{"compound": "amorphous InGaZnO4 of low density (5.53 g/cm³)", "system": "O atom (neighbours Ga at 1.81 Å (which has 4 O), Zn at 1.95 Å (5 O), In at 2.16 Å (5 O); 3.08 Å from the defect) at an O vacancy holding one H (charge +1; as H on metal; the missing O was bonded to 2 In, 1 Ga and 1 Zn; nearest metals Ga at 1.8 Å, In at 2.2 Å, In at 2.6 Å, Zn at 3.6 Å and Zn at 3.7 Å)", "method": "r2SCAN meta-GGA", "remark": "not checked against measurements; a learned potential made the glass; includes a lasting rearrangement of the glass; without the cell's charged background, about 0.2 eV higher per unit of positive charge; with the core hole its sign may differ", "initial-state contribution to the O 1s binding energy shift from the average over O atoms in the defect-free film [eV]": -0.65, "initial-state O 1s core-level shift (CLS) from the same atom's binding energy in the pristine structure [eV]": -0.85}